First-principles data

r2SCAN+rVV10 predicts that the band of the O-C stretch of CH3 bonded to O (mixed with the Si-O stretch of O bonded to C and Si; skeletal bend at Si bonded to four O; 8 modes per cell) on α-cristobalite SiO2(101) at a coverage of 4.9 OCH3 nm⁻² (simulation cell of 1.6 nm²) (remark: such values missed their lab check in r2SCAN+rVV10) has a harmonic wavenumber (intensity-weighted mean) of 1136 cm-1 and a harmonic wavenumber with D in place of H of 1158 cm-1.